Calculated properties

Compound	Symmetry	System	Functional	Remark	Result
Gd3Co2Ge4	C2/m	(010) surface plane, terminated by Gd3Co2Ge4 over Gd3Co2Ge4	r2SCAN	-	displacement of surface cobalt atoms away from the middle of the slab -0.14 Å; displacement of surface gadolinium atoms away from the middle of the slab -0.04 Å; displacement of surface germanium atoms away from the middle of the slab 0.05 Å
CdZn2S3	Cc	vacant S site (Va_S), site 4a at 0.14 0.26 0.87, in the growth that favours it most	r2SCAN with HSE06 band edges	further charges may be stable	formation energy (charge +2, Fermi level at VBM) -1.02 eV; formation energy (charge +1, Fermi level at VBM) 0.77 eV; formation energy (charge 0, Fermi level at VBM) 2.00 eV
hafnium oxide	Pca2_1	Sr-Zr pair (Sr_Hf–Zr_Hf)	r2SCAN	the host may rearrange around Sr_Hf–Zr_Hf(+1)	ε(0/+1) − E_v 0.04 eV
EuAuSb	P63/mmc	(10-10) surface, ending in Au (out of AuSb) over Sb (out of AuSb) and 2 Eu	r2SCAN+rVV10	-	sphere-integrated magnetic moment of the topmost europium atoms 6.87 Bohr magnetons
CaScO(AsO4)	C2/c	(110) surface plane, terminated by O over CaOAs	r2SCAN	-	half the trace of the surface stress tensor (tensile positive) 1.2 N/m
CsK2	P6_3/mmc	(10-10) surface plane, terminated by half a layer of K over 2 K and Cs2K	r2SCAN	-	displacement of surface potassium atoms away from the middle of the slab -0.26 Å
MgZnSeS	P3m1	Se on S's site, in the growth that favours it most	r2SCAN with HSE06 band edges	Its formation energy is below zero at every Fermi level, so either the crystal takes up this defect in bulk, or a competing phase that would limit it isn't listed	defect formation energy with E_F halfway between the VBM and CBM -0.26 eV
boron subphosphide	R-3m	(10-11) surface plane, terminated by P over B	r2SCAN	-	surface formation energy 2.7 J m⁻²